According to Boltzmann equation in r²SCAN, hexagonal InLuO3 in P6_3cm has an off-diagonal fraction κOD/κL at room temperature (BTE, r2SCAN) of 5.00 %, a max/min LTC anisotropy at room temperature (DFT-r2SCAN + BTE) of 1.22, a κ_lat along the lowest-conductivity axis (T = 300 K, r²SCAN) of 8.76 W/m-K, a mean relative spectral width of the phonon modes at room temperature from Boltzmann transport theory at the r²SCAN level of 2.05 % and a r2SCAN BTE lattice thermal conductivity at room temperature, averaged over x, y and z of 9.41 W/m-K.

At the Boltzmann equation in r²SCAN level, monoclinic AlCa3N3 in P2_1/c shows an off-diagonal fraction κOD/κL at room temperature (BTE, r2SCAN) of 20.93 %, a max/min LTC anisotropy at room temperature (DFT-r2SCAN + BTE) of 1.12, a smallest principal value of the lattice thermal conductivity tensor at room temperature from the Boltzmann transport equation with r²SCAN of 3.20 W/m-K, a mean relative spectral width of the phonon modes at room temperature from Boltzmann transport theory at the r²SCAN level of 2.50 %, a r2SCAN BTE lattice thermal conductivity at room temperature, averaged over x, y and z of 3.35 W/m-K and an average lattice thermal conductivity at room temperature for a grain size of 20 nm (r2SCAN) of 2.05 W/m-K.

According to Boltzmann equation in r²SCAN, orthorhombic GaMg2N4P in Pmn2_1 has an off-diagonal fraction κOD/κL at room temperature (BTE, r2SCAN) of 0.49 %, a maximum-to-minimum directional phonon thermal conductivity ratio at room temperature from the r²SCAN functional of 1.53, a κ_lat along the lowest-conductivity axis (T = 300 K, r²SCAN) of 33.05 W/m-K, a r2SCAN average phonon linewidth-to-frequency ratio at room temperature of 0.6 % and a r2SCAN BTE lattice thermal conductivity at room temperature, averaged over x, y and z of 43.46 W/m-K.

According to Boltzmann equation in r²SCAN, monoclinic KO7V3 in C2/m has an off-diagonal fraction κOD/κL at room temperature (BTE, r2SCAN) of 19.00 % and a mean relative spectral width of the phonon modes at room temperature from Boltzmann transport theory at the r²SCAN level of 3.00 %.

According to Boltzmann equation in r²SCAN, tetragonal Al2GeN4Zn in I-42m has an off-diagonal fraction κOD/κL at room temperature (BTE, r2SCAN) of 0.23 %, a max/min LTC anisotropy at room temperature (DFT-r2SCAN + BTE) of 1.11, a smallest principal value of the lattice thermal conductivity tensor at room temperature from the Boltzmann transport equation with r²SCAN of 73.56 W/m-K, a r2SCAN average phonon linewidth-to-frequency ratio at room temperature of 0.4 % and an average κL (r2SCAN, 300 K) of 79.04 W/m-K.

At the Boltzmann equation in r²SCAN level, triclinic Ga2O12Se4Sr in P-1 shows an off-diagonal fraction κOD/κL at room temperature (BTE, r2SCAN) of 17.58 %, a max/min LTC anisotropy at room temperature (DFT-r2SCAN + BTE) of 1.56, a κ_lat along the lowest-conductivity axis (T = 300 K, r²SCAN) of 1.99 W/m-K, a mean relative spectral width of the phonon modes at room temperature from Boltzmann transport theory at the r²SCAN level of 2.47 % and a r2SCAN BTE lattice thermal conductivity at room temperature, averaged over x, y and z of 2.44 W/m-K.

According to Boltzmann equation in r²SCAN, orthorhombic B2BaGa2O7 in Cmcm has an off-diagonal fraction κOD/κL at room temperature (BTE, r2SCAN) of 8.00 %, a max/min LTC anisotropy at room temperature (DFT-r2SCAN + BTE) of 1.33, a smallest principal value of the lattice thermal conductivity tensor at room temperature from the Boltzmann transport equation with r²SCAN of 3.50 W/m-K, a r2SCAN average phonon linewidth-to-frequency ratio at room temperature of 2.5 % and a r2SCAN BTE lattice thermal conductivity at room temperature, averaged over x, y and z of 4.10 W/m-K.

At the Boltzmann equation in r²SCAN+rVV10 level, Cd4Te3Se in P-43m shows an off-diagonal fraction κOD/κL at room temperature (BTE, r2SCAN) of 4.01 %, a max/min LTC anisotropy at room temperature (DFT-r2SCAN + BTE) of 1.00, a smallest principal value of the lattice thermal conductivity tensor at room temperature from the Boltzmann transport equation with r²SCAN of 3.36 W/m-K, a mean relative spectral width of the phonon modes at room temperature from Boltzmann transport theory at the r²SCAN level of 3.09 % and a r2SCAN BTE lattice thermal conductivity at room temperature, averaged over x, y and z of 3.36 W/m-K.

According to Boltzmann equation in r²SCAN+rVV10, CuIn3Sb2Te2 in P-4m2 has an off-diagonal fraction κOD/κL at room temperature (BTE, r2SCAN) of 1.06 %, a max/min LTC anisotropy at room temperature (DFT-r2SCAN + BTE) of 1.30, a smallest principal value of the lattice thermal conductivity tensor at room temperature from the Boltzmann transport equation with r²SCAN of 5.88 W/m-K, a mode-averaged phonon linewidth normalized by frequency at room temperature in r2SCAN with van der Waals corrections of 1.3 % and a r2SCAN BTE lattice thermal conductivity at room temperature, averaged over x, y and z of 7.04 W/m-K.

At the Boltzmann equation in r²SCAN level, monoclinic MgO4Te in P2/c shows an off-diagonal fraction κOD/κL at room temperature (BTE, r2SCAN) of 2.26 %, a max/min LTC anisotropy at room temperature (DFT-r2SCAN + BTE) of 1.65, a κ_lat along the lowest-conductivity axis (T = 300 K, r²SCAN) of 10.29 W/m-K, a mean relative spectral width of the phonon modes at room temperature from Boltzmann transport theory at the r²SCAN level of 1.02 % and a r2SCAN BTE lattice thermal conductivity at room temperature, averaged over x, y and z of 12.60 W/m-K.

At the Boltzmann equation in r²SCAN+rVV10 level, Bi2Sn2Te5 in P-3m1 shows an off-diagonal fraction κOD/κL at room temperature (BTE, r2SCAN) of 20.00 %, a mean relative spectral width of the phonon modes at room temperature from Boltzmann transport theory at the r²SCAN level of 3.20 % and an average lattice thermal conductivity at room temperature for a grain size of 20 nm (r2SCAN+rVV10) of 0.720 W/m-K.

At the Boltzmann equation in r²SCAN level, orthorhombic CaCd3O4 in Imm2 shows an off-diagonal fraction κOD/κL at room temperature (BTE, r2SCAN) of 2.03 %, a max/min LTC anisotropy at room temperature (DFT-r2SCAN + BTE) of 2.10, a smallest principal value of the lattice thermal conductivity tensor at room temperature from the Boltzmann transport equation with r²SCAN of 7.48 W/m-K, a mean relative spectral width of the phonon modes at room temperature from Boltzmann transport theory at the r²SCAN level of 2.80 % and an average κL (r2SCAN, 300 K) of 11.0 W/m-K.

According to Boltzmann equation in r²SCAN+D4, orthorhombic GeHfTe4 in Cmc2_1 has an off-diagonal fraction κOD/κL at room temperature (BTE, r2SCAN) of 1.47 %, a r2SCAN BTE lattice thermal conductivity at room temperature, averaged over x, y and z of 3.14 W/m-K, a mode-averaged phonon linewidth normalized by frequency at room temperature in r2SCAN with van der Waals corrections of 1.3 %, a minimum over directions of the lattice thermal conductivity (LTC) at room temperature using r²SCAN with a dispersion correction of 0.749 W/m-K and a max/min LTC anisotropy at room temperature (DFT-r2SCAN + BTE) of 8.45.

At the Boltzmann equation in r²SCAN level, tetragonal CuGaHg2S4 in I-4 shows an off-diagonal fraction κOD/κL at room temperature (BTE, r2SCAN) of 10.47 %, a max/min LTC anisotropy at room temperature (DFT-r2SCAN + BTE) of 1.08, a smallest principal value of the lattice thermal conductivity tensor at room temperature from the Boltzmann transport equation with r²SCAN of 0.92 W/m-K, a mean relative spectral width of the phonon modes at room temperature from Boltzmann transport theory at the r²SCAN level of 3.68 % and a r2SCAN BTE lattice thermal conductivity at room temperature, averaged over x, y and z of 0.97 W/m-K.

According to Boltzmann equation in r²SCAN, cubic MgTe4Zn3 in P-43m has an off-diagonal fraction κOD/κL at room temperature (BTE, r2SCAN) of 1.41 %, a max/min LTC anisotropy at room temperature (DFT-r2SCAN + BTE) of 1.00, a smallest principal value of the lattice thermal conductivity tensor at room temperature from the Boltzmann transport equation with r²SCAN of 11.94 W/m-K, a mean relative spectral width of the phonon modes at room temperature from Boltzmann transport theory at the r²SCAN level of 0.90 % and an average κL (r2SCAN, 300 K) of 11.9 W/m-K.

At the Boltzmann equation in r²SCAN level, wurtzite magnesium telluride in P6_3mc shows an off-diagonal fraction κOD/κL at room temperature (BTE, r2SCAN) of 0.00 %, a max/min LTC anisotropy at room temperature (DFT-r2SCAN + BTE) of 1.21, a κ_lat along the lowest-conductivity axis (T = 300 K, r²SCAN) of 15.1 W/m-K, a mean relative spectral width of the phonon modes at room temperature from Boltzmann transport theory at the r²SCAN level of 0.90 % and a r2SCAN BTE lattice thermal conductivity at room temperature, averaged over x, y and z of 16.13 W/m-K.

At the Boltzmann equation in r²SCAN level, Ag2BeSiTe4 in I-4 shows an off-diagonal fraction κOD/κL at room temperature (BTE, r2SCAN) of 5.85 %, a maximum-to-minimum directional phonon thermal conductivity ratio at room temperature from the r²SCAN functional of 1.19, a κ_lat along the lowest-conductivity axis (T = 300 K, r²SCAN) of 1.39 W/m-K, a r2SCAN average phonon linewidth-to-frequency ratio at room temperature of 2.7 % and a r2SCAN BTE lattice thermal conductivity at room temperature, averaged over x, y and z of 1.57 W/m-K.

According to Boltzmann equation in r²SCAN, Cu3PS4 in Pmn21 has an off-diagonal fraction κOD/κL at room temperature (BTE, r2SCAN) of 3.40 %, a max/min LTC anisotropy at room temperature (DFT-r2SCAN + BTE) of 1.42, a κ_lat along the lowest-conductivity axis (T = 300 K, r²SCAN) of 4.12 W/m-K, a mean relative spectral width of the phonon modes at room temperature from Boltzmann transport theory at the r²SCAN level of 3.07 % and a r2SCAN BTE lattice thermal conductivity at room temperature, averaged over x, y and z of 4.80 W/m-K.

According to Boltzmann equation in r²SCAN+rVV10, tetragonal AuCdCuSiTe4 in I-4 has an off-diagonal fraction κOD/κL at room temperature (BTE, r2SCAN) of 19.55 %, a max/min LTC anisotropy at room temperature (DFT-r2SCAN + BTE) of 1.38, a smallest principal value of the lattice thermal conductivity tensor at room temperature from the Boltzmann transport equation with r²SCAN of 0.40 W/m-K, a mean relative spectral width of the phonon modes at room temperature from Boltzmann transport theory at the r²SCAN level of 5.95 % and a r2SCAN BTE lattice thermal conductivity at room temperature, averaged over x, y and z of 0.51 W/m-K.

According to Boltzmann equation in r²SCAN+rVV10, tetragonal AgGeInSe4 in I-4 has an off-diagonal fraction κOD/κL at room temperature (BTE, r2SCAN) of 2.72 %, a max/min LTC anisotropy at room temperature (DFT-r2SCAN + BTE) of 1.10, a smallest principal value of the lattice thermal conductivity tensor at room temperature from the Boltzmann transport equation with r²SCAN of 2.14 W/m-K, a mean relative spectral width of the phonon modes at room temperature from Boltzmann transport theory at the r²SCAN level of 1.91 % and a r2SCAN BTE lattice thermal conductivity at room temperature, averaged over x, y and z of 2.28 W/m-K.

According to Boltzmann equation in r²SCAN+rVV10, tetragonal Ag2GeTe4Zn in I-4 has an off-diagonal fraction κOD/κL at room temperature (BTE, r2SCAN) of 7.17 %, a max/min LTC anisotropy at room temperature (DFT-r2SCAN + BTE) of 1.02, a smallest principal value of the lattice thermal conductivity tensor at room temperature from the Boltzmann transport equation with r²SCAN of 1.24 W/m-K, a mean relative spectral width of the phonon modes at room temperature from Boltzmann transport theory at the r²SCAN level of 3.97 %, a r2SCAN BTE lattice thermal conductivity at room temperature, averaged over x, y and z of 1.26 W/m-K and an average lattice thermal conductivity at room temperature for a grain size of 20 nm (r2SCAN+rVV10) of 0.557 W/m-K.

According to Boltzmann equation in r²SCAN, rhombohedral B2MgO6Sn in R-3 has an off-diagonal fraction κOD/κL at room temperature (BTE, r2SCAN) of 1.57 %, a max/min LTC anisotropy at room temperature (DFT-r2SCAN + BTE) of 1.45, a κ_lat along the lowest-conductivity axis (T = 300 K, r²SCAN) of 12.2 W/m-K, a mean relative spectral width of the phonon modes at room temperature from Boltzmann transport theory at the r²SCAN level of 0.78 % and a r2SCAN BTE lattice thermal conductivity at room temperature, averaged over x, y and z of 15.87 W/m-K.

At the Boltzmann equation in r²SCAN level, orthorhombic BaO7Si2Zn2 in Cmcm shows an off-diagonal fraction κOD/κL at room temperature (BTE, r2SCAN) of 11.48 %, a max/min LTC anisotropy at room temperature (DFT-r2SCAN + BTE) of 1.71, a smallest principal value of the lattice thermal conductivity tensor at room temperature from the Boltzmann transport equation with r²SCAN of 1.98 W/m-K, a mean relative spectral width of the phonon modes at room temperature from Boltzmann transport theory at the r²SCAN level of 2.35 % and a r2SCAN BTE lattice thermal conductivity at room temperature, averaged over x, y and z of 2.76 W/m-K.

According to Boltzmann equation in r²SCAN, In2Si2O7 in C2/m has an off-diagonal fraction κOD/κL at room temperature (BTE, r2SCAN) of 2.78 %, a max/min LTC anisotropy at room temperature (DFT-r2SCAN + BTE) of 1.39, a κ_lat along the lowest-conductivity axis (T = 300 K, r²SCAN) of 7.80 W/m-K, a mean relative spectral width of the phonon modes at room temperature from Boltzmann transport theory at the r²SCAN level of 1.65 % and a r2SCAN BTE lattice thermal conductivity at room temperature, averaged over x, y and z of 9.29 W/m-K.